Simulation summary

| crystal | symmetry | case | functional | remark | result |
|---|---|---|---|---|---|
| SnSi3C2Ge2 | #42 | - | DFT (PBEsol) | without LO-TO splitting | highest phonon wavenumber at q = 0 (without LO–TO splitting) 761 cm⁻¹ |
| Ti2NbC2N | I4mm | neutral Ti vacancy (next to 5 C and 1 N), 30-atom cell, from the pure elements | DFT (r2SCAN) | - | E_f 6.1 eV |
| Al5As3Sb2 | #44 | - | DFT (PBEsol) | - | computed band-gap energy 0.6 eV |
| TiO2-II | Pbcn | Rh substituting for Ti, 1 in 8 | r2SCAN+D3(BJ)-ATM | - | energy of substitution 7.9 eV |